Calculated properties

[r²SCAN] La₅Ga₂ (space group Ibam, no. 72): resistivity times mean free path along worst axis = 32.8 ×10⁻¹⁶ Ω m²
[r²SCAN] Tl₂MnScO₆ (space group P1, no. 1): Curie Weiss temperature = -34 K
[r²SCAN] Sr₅Pa₃O₁₂ (space group P6̄2m, no. 189): states at the Fermi level per eV per atom of its element (Sr 4d) = 0.033, states at the Fermi level per eV per atom of its element (Pa 6d) = 0.005, states at the Fermi level per eV per atom of its element (Pa 5f) = 2.10, states at the Fermi level per eV per atom of its element (O 2p) = 0.011
[r²SCAN] Ba2TaN3 (space group Cmce): distance to the next valence band = 0.01 eV